First-principles data

| Compound | Space group | Theory | Volume per atom [Å³ per atom] |
|---|---|---|---|
| orthorhombic ordered Hf0.25Ti0.75N | #65 | SevenNet-0 (machine-learned potential) | 10.2 |
| orthorhombic Co2Fe2Mn | #44 | MEAM (force field) | 11.6 |